## interstitial hydrogen in amorphous indium gallium zinc oxide (In:Ga:Zn = 5:1:3), in charge state +1, bonded as H–O(In)3 with O–In distances 2.18, 2.19, 2.27 Å, next O 1.91 Å from H
r2SCAN meta-GGA results
remark: a learned potential made the glass; this method's wavenumbers just missed their lab check
harmonic O-H stretch wavenumber: 3394 cm-1
O-H bond length: 0.984 Å
Bader charge of H: 0.60 e

## pair of neutral Na and S atoms in vacuum, lowest-energy state found, separate α and β spatial orbitals
scalar-relativistic r2SCAN results
net number of unpaired spins (0.4 Å apart): 3
net number of unpaired spins (0.45 Å apart): 1
net number of unpaired spins (0.5 Å apart): 1
net number of unpaired spins (0.6 Å apart): 1
net number of unpaired spins (0.7 Å apart): 1
net number of unpaired spins (0.8 Å apart): 1

## pristine Mo(110), ordered monolayer of the phosphonic acid C11H25O3P (R-PO(OH)2 → RPO3H* + ½ H2, R = undecyl)
rev-vdW-DF2 results
remark: not checked against measurements; a small difference, which magnifies errors
reaction energy per added molecule (on going from 3.58 to 4.09 per nm², negative if favourable): -4.6 eV
reaction energy per added molecule (on going from 4.09 to 4.77 per nm², negative if favourable): -4.4 eV

## one Ti atom on free-standing monolayer h-BN with a six-atom hole (one ring) whose 6 rim atoms each carry one H, where it lands, in a periodic sheet of 72 atoms
HSE06+rVV10 on r2SCAN+rVV10 geometries results
highest filled level relative to the vacuum (on the atom's side): -3.59 eV
lowest empty level relative to the vacuum (on the atom's side): -2.00 eV

## a Ga vacancy with added H near the interface of amorphous HfO2 on amorphous InGa3Zn2O8, 3.0 Å into the amorphous InGa3Zn2O8 from interface 1
HISS results
remark: one site in one model; a metastable level in HSE06; the passivant doesn't stay bonded at the defect; includes a wider rearrangement of the stack; its depth differs with its charge; the same calculation in HSE06 missed its lab check
transition level above valence band of amorphous InGa3Zn2O8 (+1/0): 2.47 eV

## yttrium-doped wurtzite AlN (33.3% of cation sites), fully relaxed, single Al32Y16N48 SQS
r2SCAN+rVV10 results
remark: this method missed its lab check
electromechanical coupling kt²: 13.7 %

## self-trapped holes (a peroxide at charge +2) in amorphous In-Ga-Zn oxide (In:Ga:Zn = 4:2:3), on atoms within a few Å of an O site at the top of the valence band, originally bonded to Zn at 1.91 Å, In at 2.11 Å, In at 2.12 Å
r2SCAN meta-GGA results
remark: a learned potential made the glass; not checked against measurements, and a related check on crystals missed; a single hole may be bound too weakly; one site in one model; the holes would rather be in the valence band
transition level below conduction band (+2/+1): 1.35 eV
transition level below conduction band (+1/0): 1.19 eV
transition level above valence band (+2/+1): -0.23 eV
transition level above valence band (+1/0): -0.07 eV

## pair of neutral He and Ta atoms in vacuum, lowest state found, E(AB) − E(A) − E(B)
scalar-relativistic MP2 results
remark: not checked against measurements; lacks spin-orbit coupling, which matters here
interaction energy (0.6 Å apart): 139.0 eV
interaction energy (0.7 Å apart): 82.67 eV
interaction energy (0.8 Å apart): 51.31 eV
interaction energy (0.9 Å apart): 32.63 eV
interaction energy (1 Å apart): 20.81 eV
interaction energy (1.1 Å apart): 13.22 eV